Computed values

Within GW (G0W0 from PBE), Li<sub>3</sub>Bi (space group #194) (-2.4% uniaxial deformation along [0001]) is found to have a computed energy band gap of 0.9 eV. Experiment gives unstrained Li3Bi (Fm-3m) a band gap of 0.7 eV (thermal gap).